Simulation summary

When an O atom (bonded to 3 In and 1 Zn; 3.71 Å from the defect) at an O vacancy (charge 0; the missing O was bonded to 3 In; nearest metals In at 1.8 Å, In at 1.9 Å, In at 2.2 Å, Zn at 3.4 Å and Zn at 3.5 Å) in In-Zn-O in the amorphous phase (In:Zn at. ratio 5:1) is calculated with r2SCAN meta-GGA (remark: such values missed their lab check; a learned potential made the glass; it may ionize in a larger cell; includes a lasting rearrangement of the glass), the ¹⁷O C_Q is 1.90 MHz and the η (EFG) is 0.04. We ran HSE06 on r²SCAN geometries on an extra Co atom in amorphous MgSiO3 (Fermi level at mid-gap) (remark: not checked against measurements; a learned potential made the glass) and found that its equilibrium charge state is 2 e. We ran DD-r²SCAN on Re on Al's site in wurtzite AlN (space group P63mc) (net spin 1 μB at charge +1 and 0 μB at charge 0) (remark: such values missed their lab check) and found that its emission linewidth at 0 K for electron capture by the +1 charge state is 0.47 eV and its full width at half maximum of the emission band at 0 K for hole capture at charge 0 is 0.48 eV. We ran r²SCAN+rVV10 + harmonic transition-state theory on rescaled rev-vdW-DF2 geometries and vibrations on near-surface outward diffusion of atomic N in the Sc-terminated ScSi(010) slab (axes c < a < b, the most weakly bound atom of an adsorbed layer of 10.3 N atoms/nm² (6 per cell), with the others left on the surface, from its most stable site up to 2.15 Å deep to that on the surface) (remark: not checked against measurements) and found that its log₁₀(k/s⁻¹) at 200 °C is -3.3, its log₁₀(k/s⁻¹) at 300 °C is -0.4 and its log₁₀(k/s⁻¹) at 400 °C is 1.6. We ran HSE06 on r²SCAN geometries on a Zn atom (bonded to 4 O; 3.40 Å from the defect) at an O vacancy (charge +2; the missing O was bonded to 2 In and 2 Zn; nearest metals In at 2.4 Å, In at 2.5 Å, Zn at 2.6 Å, Zn at 2.6 Å and Zn at 3.4 Å) in In-Zn-O in the amorphous phase (In:Zn at. ratio 1:5) (remark: such values missed their lab check; a learned potential made the glass) and found that its C_Q(⁶⁷Zn) is 19.2 MHz. We ran r2SCAN meta-GGA on vacancy-mediated migration of Y in ZrSi2 (space group No. 63) (on Zr's site, paired with a Zr vacancy, axes c < a < b) (remark: not checked against measurements) and found that its Eb(solute–vacancy), with Eb > 0 for attraction is -0.01 eV. We ran HSE06 ΔSCF on r²SCAN+rVV10 geometries on a Ta atom (in C8H23N4Ta; bonded to 4 N, and to O of the surface) of the adsorbed product of the step O-Ta(NMe2)4* + H → O-Ta(NMe2)3(NMeCH2)* + H2 (earlier: Ta(NMe2)5 binds at O-H and loses NMe2 as HNMe2) on α-cristobalite SiO2(101) with 4.9 Q³ silanols/nm² (surface coverage 0.61 nm⁻²) (remark: not checked against measurements; the product may have lower forms; less sure for a transition metal in a compound) and found that its Ta 4f7/2 binding energy shift with respect to the Ta atom bonded to 5 N in Ta(NMe2)5 vapour is 0.24 eV. We ran r2SCAN meta-GGA on an ordered alloy formed by replacing 1 out of every 16 Ge atoms with S in Ge (space group No. 227) (charge-neutral Ge15S cell with F-43m symmetry) and found that its average lattice parameter a referred to the host unit cell is 5.710 Å.